Within r2SCAN ΔSCF on r2SCAN+rVV10 geometries, a C atom (in a molecule with no bond to the surface; bonded to 2 H and 2 C; one of 2 alike) of intact adsorbed BuNH2 on a-SiO2 functionalized with OH at 4.1 groups/nm² (surface coverage 0.69 nm⁻²) (remark: not checked against measurements; one small patch, and a learned potential made the glass; the surface is metastable, as it has a lower form) is found to have a core-level C 1s binding-energy shift (relative to C bonded to 2 H and 2 C in gaseous BuNH2, 1.52 and 1.52 Å from its heavy neighbours) of -0.71 eV, an initial-state part of the C 1s shift (relative to C bonded to 2 H and 2 C in gaseous BuNH2, 1.52 and 1.52 Å from its heavy neighbours) of 0.10 eV and a final-state (screening) part of the C 1s shift (relative to C bonded to 2 H and 2 C in gaseous BuNH2, 1.52 and 1.52 Å from its heavy neighbours) of -0.81 eV.